Calculated properties

r²SCAN+rVV10 gives C5H5N adsorbed on clean Ni(111) (undissociated, 1.20 molecules/nm²) a d_min(C_ads-Ni_surf) of 2.06 Å, a d_min(N_ads-Ni_surf) of 1.95 Å, a largest Δr(C–C) upon adsorption of 0.056 Å and a largest Δr(C–N) upon adsorption of 0.051 Å.
rev-vdW-DF2 predicts that CH3CH(CH3)NCHCHNC(CH2)CH3 adsorbed on Al/Ni-terminated NiAl(110) has a d_min(C–Ni), adsorbate C to surface Ni of 2.07 Å, a d_min(C–Al), adsorbate C to surface Al of 2.42 Å, a d_min(N–Al), adsorbate N to surface Al of 1.92 Å, a d_min(N–Ni), adsorbate N to surface Ni of 2.09 Å, a longest C–C bond in the adsorbed species of 1.53 Å and a length of the longest C-N bond within the adsorbed species of 1.50 Å.
rev-vdW-DF2 predicts that CH3CH(CH3)NCHCNC(CH2)CH3 adsorbed on Ni-terminated δ-Ni2Si(100) (axes b < a < c) has a d_min(C–Ni), adsorbate C to surface Ni of 1.86 Å, a d_min(N–Ni), adsorbate N to surface Ni of 1.97 Å, a longest C–C bond in the adsorbed species of 1.53 Å and a length of the longest C-N bond within the adsorbed species of 1.50 Å.